DFT results

NaGeP(101̄0) surface (space group P6₃mc), slab thickness = 12.5 Å by HSE06 → theoretical minimum direct band gap 1.195 eV